Simulation summary

monoclinic (P21/c) ZrO2 with Ce on 12.5% of the cation sites, with the dopants clustered on neighbouring sites, stress-free, Zr28Ce4O64 cell by r2SCAN+rVV10 (remark: not checked against measurements) -> K_VRH 140 GPa, Hill-averaged shear modulus 81 GPa